- CH3C(O)2CHC(CH3)O* → CH3C(CH)O* + CH3C(O)O* on Pt(111): RPBE//rev-vdW-DF2 activation energy (Ea) relative to the adsorbed reactant state 0.10 eV
- pristine Ir(111), ordered monolayer of the alcohol C10H5F17O (R-OH → RO* + ½ H2, R = 1H,1H,2H,2H-perfluorodecyl), 2.62 molecules/nm², 1 per cell: optB88-vdW on rev-vdW-DF2 geometries (remark: this kind of calculation missed its lab check; such changes were mostly too negative; noisy by about 0.05 eV) work function change upon coating -0.28 eV